Calculated properties

According to DD-RSH-CAM, P on Ga's site in GaAl7N8 in Cm (an ordered alloy) has a trap level Et − Ev (0/2-) of 5.27 eV and a trap depth Ec − Et (0/2-) of 0.72 eV. At the DFT-HSE06 level, a Mg atom occupying an In lattice site next to an In monovacancy (Mg(In)–V(In)) in bixbyite indium oxide in Ia-3 (lowest-energy configuration for each charge state) (remark: the pair may not be bound; its two charges lie on unlike sites or axes; not checked against measurements) shows a trap level Et − Ev (1-/3-) of 2.57 eV. At the DFT-HSE06 level, Ni_W + H adatom pair in a suspended 2H-WSe2 monolayer (remark: such values missed their lab check) shows a trap level Et − Ev (1-/2-) of 2.30 eV, a trap depth Ec − Et (1-/2-) of -0.23 eV and a CTL (-1/-2) w.r.t. vacuum of -3.17 eV. According to DFT-HSE06, interstitial H (H(i)) in C-type yttrium oxide (spin magnetic moments of 0 and 1 μB in charge states +1 and 0, respectively) (remark: one charge is never the lowest (negative U)) has a trap level Et − Ev (1+/0) of 5.10 eV and a donor ionization energy (1+/0) of 0.56 eV.